First-principles data

Crystal & Symmetry & Theory & Computed band gap E$_{g}$ [eV] \\
\hline
monoclinic LiBe$_{3}$BO$_{5}$ & #4 & r2SCAN & 8.50 \\